Computed values

crystal	functional	remark	electron barrier [eV]	hole barrier [eV]
SrSi on Ge(110)	r2SCAN with HSE06 band edges	-	0.755	-0.103
Pm-3m TaIr3(110) on P42/mnm SnO2(110)	r2SCAN+rVV10 with HSE06 band edges	this method failed a lab check: a barrier's change between two metals on one substrate	-0.156	3.01